First-principles data

Formula; Case; Method; Remark; C_Q (e²qQ/h) of ¹⁷O [MHz]; Quadrupolar asymmetry
a-InGaZnO₄; "O atom (of a hydroxyl; neighbours In at 2.19 Å (which has 6 O), In at 2.27 Å (5 O); H at 0.981 Å; 0.98 Å from the defect) at interstitial H (charge -1; as a hydroxyl; nearest metals Ga at 2.4 Å, In at 2.5 Å, In at 2.7 Å, In at 2.9 Å and In at 3.1 Å)"; r²SCAN; "such values missed their lab check; a learned potential made the glass; metals trap two of the electrons, and in HSE06 such forms are almost never as stable as charge +1; includes a lasting rearrangement of the glass"; -5.43; 0.51